- rhombohedral magnesium nickel arsenide Mg₂Ni₃As (space group R3̄m), neutral As_Ni, 24 atoms per supercell, pure elements as reference: DFT (PBEsol) ΔEf 1.12 eV
- hexagonal AlNb₄C₂P (space group P6̄m2), neutral Al_Nb (site 1 of 2), 32 atoms per supercell, pure elements as reference: r2SCAN meta-GGA ΔEf 2.36 eV